When the etch step *Sr + *OH + HF(g) + NH3(g) → *Sr-F + H2O(g) + NH3(g) (HF turning OH into H2O, with NH3 as the proton's relay, with its F going to Sr) on hydroxylated tetragonal SrTiO3(001), SrO-ended, with 3.3 OH that bridge two Sr and 3.3 lattice OH per nm² (1.21 nm² slab cell) is calculated with r2SCAN+rVV10 (remark: the saddle covers only a later part of the step; the saddle may be that of another motion; the surface is metastable, as it has a lower form), the O-Sr distance at the transition state (a bond that the reaction breaks, longer of two) is 4.24 Å and the lower bound on the transition state's imaginary frequency is 60 cm-1.